MgAl2Se3S (Cm); HSE (remark: doubtful: it includes the strain energy of another functional's geometry); excess enthalpy over a mechanical mixture of P-42m MgAl2Se4 and P-42m MgAl2S4: 4.266 meV/atom